Calculated properties

Task: estimate the rev-vdW-DF2 result for NH2NH adsorbed on Mo(110) precovered with 7.1 NH per nm² (1.12 nm² cell) (remark: the layer rearranges into a lower form than its reference; the layer has a lower arrangement that the search missed; the search may have missed a lower arrangement of the layer).
Answer: nearest surface Mo distance from adsorbate N 2.17 angstrom, intramolecular N–H bond length of the adsorbed species 1.03 angstrom and d(N–N) in the adsorbate 1.45 angstrom

Task: estimate the vdW-DF2 result for BuNH2 adsorbed on bare β-Mo2N(001) (not dissociated, surface concentration 0.69E14 cm-2) (remark: the surface is metastable, as it has a lower form).
Answer: minimum N-Mo distance between adsorbate N and surface Mo 2.35 angstrom